Crystal	Space group	System	Theory	Remark	Result
monolayer penta-PdSe₂ (free-standing) containing Si_Se	-	-	hybrid DFT (HSE06)	a hybrid suits the metal reservoir poorly; a lower bound, as the guest's own compounds aren't counted; not checked against measurements	E_f (q = 0, Se-rich, μ_Si = μ(diamond-structure Si)) 0.68 eV; E_f (q = 0, Pd-rich, μ_Si = μ(diamond-structure Si)) 0.03 eV
amorphous mixed oxide of indium, gallium and zinc in the atomic proportions 5:1:6	-	In atom (bonded to 5 O; 2.49 Å from the defect) at an O vacancy holding one H (charge +1; as H on metal; the missing O was bonded to 2 In and 1 Ga; nearest metals Ga at 1.8 Å, In at 2.5 Å, In at 2.5 Å, Zn at 3.2 Å and In at 3.6 Å)	DFT (r2SCAN)	not checked against measurements; a learned potential made the glass; without the cell's charged background, about 0.2 eV higher per unit of positive charge; with the core hole its sign may differ	initial-state ΔBE(In 1s) vs. the In mean in the defect-free film 0.36 eV; initial-state In 1s core-level shift (CLS) from the same atom's binding energy in the pristine structure 0.33 eV
gaseous Nb(iPr)Cl4⁻	-	doublet, anion of: tetrachloro(isopropyl)niobium	ωB97X-D3(BJ)	-	q_Hirshfeld(Nb) 0.58 e; Hirshfeld charge of the iPr ligand -0.27 e; minimum Hirshfeld charge on a single Cl atom -0.37 e; most positive stockholder (Hirshfeld) charge of any Cl atom -0.30 e; Hirshfeld atomic spin population of niobium 0.82; Hirshfeld spin population on the isopropyl ligand 0.02
4H-silicon carbide	-	Mg-on-Si substitution adjacent to an O-on-C substitution, 4H polytype, charge -1, spin 1/2, on the hexagonal site of C and the quasi-cubic site of Si, about Cs symmetry, nucleus: Mg with 1 O at 2.05 Å and 3 C at 2.07 to 2.10 Å, part of the defect, 3.42 Å from the atom with the most spin	hybrid DFT (HSE06)	-	e²qQ/h for ²⁵Mg 13.7 MHz; asymmetry of the EFG tensor 0.22; Voronoi spin population of the atom 0.003 electrons
initially bare Mo(100), after adsorbing 7.6 Br per nm²	-	reaction HBr(g) → Br(surface) + 1/2 H2(g), 0.79 nm² cell	RPBE//r2SCAN+rVV10	r2SCAN+rVV10 missed its lab check; r2SCAN+rVV10's magnetism here may be an artefact	mean ΔE_rxn from zero up to this coverage -1.75 eV
silicon carbodiimide nitride (Si₂CN₄)	Aea2	Fe-on-C substitution, growth conditions Δμ_Fe = -0.31 eV and Δμ_C = 0 eV, measured from the elemental solids or gases	r2SCAN with HSE06 band edges	not converged with the cell's size; the host itself is unstable; the chemical potentials are unsure; not checked against measurements	defect formation energy at the valence band maximum (q = +2) 3.01 eV
amorphous In-Zn oxide (In:Zn = 2:1)	-	O atom (bonded to 3 In; 2.95 Å from the defect) at an O vacancy with one H 3.3 Å away (charge -1; as H on metal; the missing O was bonded to 3 In and 1 Zn; the metals nearest to the vacant site are In at 1.8 Å, In at 1.9 Å, In at 2.0 Å, In at 3.4 Å and In at 3.5 Å)	DFT (r2SCAN)	such values missed their lab check; a learned potential made the glass; metals trap two of the electrons, and in HSE06 such forms are almost never as stable as charge +1	C_Q (e²qQ/h) of ¹⁷O 5.53 MHz; asymmetry ηQ of the quadrupole coupling tensor 0.32
formation of [CrO₂(C₂O₄)(H₂O)] and H₂O from [CrO₂(OH)₂] and C₂H₂O₄ in aqueous solution	-	ligand, in any protonation state: oxalate	DLPNO-CCSD(T)/CBS//B3LYP-D4 plus ωB97M-V/SMD solvation with no outer waters	not checked against measurements, and ωB97M-V/SMD's mean absolute error on binding constants is 9.3 log units; a large T1 diagnostic	log K at 25 °C 0.1
wurtzite zinc(II) oxide	-	Ga-on-Zn substitution adjacent to a N-on-O substitution, charge +1, spin 1/2, about Cs symmetry, nucleus: Ga with 3 O at 1.87 to 1.88 Å and 1 N at 1.89 Å, part of the defect, 1.89 Å from the atom with the most spin	hybrid DFT (HSE06)	the isotropic part lacks core polarization	isotropic hyperfine parameter a(⁶⁹Ga) -115 MHz; dipolar hyperfine coupling T(⁶⁹Ga) (A∥ = A_iso + 2T) 2.34 MHz
lanthanum in place of an tantalum atom in amorphous TaB₂	-	averaged over the different sites	DFT (r2SCAN)	not checked against measurements; a learned potential made the glass; some hops differ from the host atom's; only 2 sites gave a value; sites were chosen for an easy hop of the host's atom	E_bind to an adjacent Ta vacancy (> 0 for attraction) 0.68 eV
Nb diffusion along the Σ7 (21-30)[0001] symmetric tilt grain boundary in hcp Ru	-	-	RPBE	the same calculation in r2SCAN missed its lab check	energy of Nb in the substitutional position above its ground-state configuration there 0.00 eV; E(Nb_Ru + V_Ru pair) − E(most stable Nb state there) 1.21 eV; E(Nb interstitial or interstitialcy) − E(most stable Nb state there) 1.06 eV
surface reaction N₂H₄(ads) + F(ads) → NH₂NH(ads) + HF(ads) on Ir(100)	-	-	optB88-vdW//rev-vdW-DF2	the same calculation in rev-vdW-DF2 missed its lab check; a lower minimum lies just before the saddle	barrier height from the separately adsorbed reactants 0.25 eV
amorphous mixed oxide of indium, gallium and zinc in the atomic proportions 4:1:1	-	O atom (bonded to 4 In; 3.42 Å from the defect) at an O vacancy with one H 3.5 Å away (charge -1; as H on metal; the missing O was bonded to 2 In and 1 Ga; the metals nearest to the vacant site are In at 1.7 Å, In at 1.8 Å, In at 2.1 Å, In at 3.0 Å and In at 3.6 Å)	DFT (r2SCAN)	not checked against measurements; a learned potential made the glass; it may ionize in a larger cell; metals trap two of the electrons, and in HSE06 such forms are almost never as stable as charge +1; without the cell's charged background, about 0.2 eV higher per unit of positive charge; with the core hole its sign may differ	initial-state ΔBE(O 1s) vs. the O mean in the defect-free film 0.23 eV; initial-state O 1s core-level shift (CLS) from the same atom's binding energy in the pristine structure -0.21 eV
gold (Au)	Fm3̄m	vacancy-assisted Bi migration, occupying the Au lattice site, associated with a missing Au atom	optB86b-vdW on r2SCAN geometries	the same calculation in r2SCAN missed its lab check on differences between solutes	Ea for diffusion, equilibrium cv 0.93 eV; diffusion activation energy at constant vacancy concentration 0.32 eV
a-In-Zn-O (cation ratio In:Zn = 1:1)	-	Zn atom (bonded to 4 O at 1.90 to 2.06 Å), quenched, defect-free, sample ID 5	LAK on r2SCAN geometries	such values missed their lab check; a learned potential made the glass	C_Q(⁶⁷Zn) -23.6 MHz
Mg diffusion along the coincidence interface of Al(111) with Ti-terminated TiN(111)	-	matched at 13:12 surface cells, rotated by 16.1°, TiN strained by -1.7% and -1.7%	DFT (r2SCAN)	this method missed its lab check; an idealized interface	Mg–V pair migration energy along [1̄01] (Al sites) 0.75 eV; Mg–V pair migration energy along [12̄1] (Al sites) 0.75 eV